Calculated properties

lone Sn adatom on stepped Rh(111) at the B step (triangular microfacet) / transition-state theory on RPBE with PBEsol's prefactor (remark: the same calculation in r2SCAN+rVV10 missed its lab check on barriers) / rate per path of descending the step by a hop (25 °C): 8000 s⁻¹ / rate per path of descending the step by a hop (100 °C): 350000 s⁻¹ / rate per path of descending the step by a hop (250 °C): 2.7e+07 s⁻¹ / rate per path of descending the step by a hop (400 °C): 2.9e+08 s⁻¹
HfO2 (Pca21), Sr_Hf-Ta_Hf pair, 0 charge state, S = 1/2, symmetry close to C1 / HSE06 (remark: this charge is never the stable one; the electron may be partly the host's own) / net spin on all the Hf atoms: -0.02 electrons / net spin on all the O atoms: 1.00 electrons / net spin on all the Sr atoms: 0.02 electrons / net spin on all the Ta atoms: 0.00 electrons
bare Ru(0001), band of the C-H stretch of CH3 bonded to N (the 6th highest in wavenumber of 7 such; 4 modes per cell) at the reacting site after the step Ta(NMe2)5 → Ta(NMe2)4* + NMe2*, 1.0 nm² cell / rev-vdW-DF2 (remark: not checked against measurements; the product may have lower forms) / infrared intensity (per cell, field normal to the surface): 0.2 km/mol
cleavage of the Ti–O bond by H2O2 (O–O bond retained) in water for the Ti(OH)2F-OTi(OH)3 cluster model of TiO2, with 3 extra explicit water molecules and 1 M etchant, route where the new group first attaches to the metal / r2SCAN-D4/SMD//B3LYP-D4 (remark: this method missed its lab check; the metal has fewer neighbors than in many solids, so may react far more easily than its film; the metal may hold too few waters; ωB97M-V's barriers on metals are below measured ones; forms with a further bridge, which can be much lower, were left out) / log10 of the Eyring rate per bond in s⁻¹ (25 °C, 1 mol/L of etchant): 5.3
reaction Ir(EtCp)(cod)* → Ir(EtCp)* + cod* on Ir(111) precovered with 5.6 NH per nm², 1.61 nm² cell, cod: 1,5-cyclooctadiene / r2SCAN+rVV10//rev-vdW-DF2 (remark: the same calculation in rev-vdW-DF2 missed its lab check on clean surfaces' barriers; the layer has a lower arrangement that the search missed; the search may have missed a lower arrangement of the layer; the path may rise further; only an estimate, as no saddle converged; DFT didn't follow the whole path) / activation barrier from the adsorbed reactant: 2.44 eV / energy of the transition state relative to the gas-phase reactant: 1.02 eV
β-Si3N4(0001) termination carrying 6.0 NH2 + 6.0 NH per nm², Co atom (in a molecule with no bond to the surface; bonded to 5 C and Co; one of 2 alike) of intact adsorbed dicobalt hexacarbonyl tert-butylacetylene, coverage 0.67 × 10¹⁴ cm⁻² / PBEsol ΔSCF on r2SCAN+rVV10 geometries (remark: not checked against measurements; less sure, as electrons probably drifted into a level that the hole pulls down; less sure for a transition metal in a compound) / core-level Co 2p3/2 binding-energy shift (relative to Co bonded to 5 C and Co in gaseous CCTBA): -1.07 eV
4H-CSi, Ir_Si, 4H host, defect of charge +1 at the Si site having 4 C atoms between 1.88 and 1.89 Å away / r²SCAN (remark: such values missed their lab check) / initial-state C 1s binding-energy shift from the perfect crystal (mean over 4 atoms 2.0 Å from the defect's centre): 1.30 eV / initial-state C 1s binding-energy shift from the perfect crystal (one atom 3.1 Å from the defect's centre): 0.61 eV / initial-state C 1s binding-energy shift from the perfect crystal (mean over 3 atoms 3.6 Å from the defect's centre): 0.40 eV
O2 on fluorinated bixbyite In2O3(111) (10.1 F/nm²), molecular adsorption, coverage 0.56 nm⁻² / r2SCAN+rVV10 (remark: one of several forms of this termination) / shortest bond from adsorbate O to surface In: 2.64 Å / largest change in O-O bond length on adsorption: 0.000 Å
α-cristobalite SiO2(101) slab with 4.9 single Si–OH groups per square nanometer of surface, reaction O-H* + SiH3Me → O-SiH2Me* + H2 (first ligand exchange), cell area 1.63 nm² / r2SCAN+rVV10 / length of the new Si-O bond in the product: 1.64 Å
second transition state in the aqueous cleavage of the Si-Si bond of SiH2F-SiH3 (a cluster model of silicon) by acid hydrolysis with H3O⁺, 3 further explicit waters, etchant at 1 mol/L, associative path; at this point: Si-Si breaks and 2 H transfers / ωB97M-V/SMD//B3LYP-D4 / Si-Si Wiberg bond order (bond to the leaving group): 0.40 / intrinsic atomic orbital charge on the central Si: 1.30 e / intrinsic atomic orbital charge on the leaving Si: -0.08 e
solid Pt(C12H27O4Si)(cod)(Me) (C12H27O4Si has SMILES CC(C)(C)O[Si]([O-])(OC(C)(C)C)OC(C)(C)C), molecular crystal, space group P21/c, 4 formula units per primitive cell / r2SCAN-D4//rev-vdW-DF2 (remark: the same calculation in rev-vdW-DF2 missed its lab check on differences between like compounds) / static sublimation energy (no vibrations): 122.0 kJ/mol / sublimation enthalpy at 298 K (estimated as the static energy minus 2RT): 117.0 kJ/mol / D4 dispersion part of the static sublimation energy: 88.4 kJ/mol
rock salt Al0.75Sc0.25N with Mg on 2.08% of the cation sites and Hf on 2.08% of the cation sites, stress-free, one quasi-random Al34Sc12HfMgN48 cell / r²SCAN (remark: the same calculation in r2SCAN+rVV10 missed its lab check) / energy relative to the wurtzite phase: 190.3 meV per formula unit